First-principles data

Compound  Symmetry  Functional  Remark  Mixing energy relative to Sb₄As₂TeS₃ and Sb₄P₂TeS₃ in the Cm structure [meV per atom]
Sb₄AsPTeS₃  Cm  MS-B86bl  doubtful: it includes the strain energy of another functional's geometry  5.663